Computed values

crystal	space group	case	theory	calculated band gap [eV]	expt.
chalcopyrite ZnSiP$_2$	No. 122	uniaxially strained by -3% along [110]	HSE06 hybrid DFT	1.99	unstrained ZnSiP2 (chalcopyrite, I-42d): band gap 2.1 eV
TiSiC$_2$	No. 115	-	SCAN+rVV10	0.81	-
NaK$_2$OCl	No. 127	-	HSE06 hybrid DFT	2.70	-
CdZn4STe4	I-4	-	HISS	2.48	-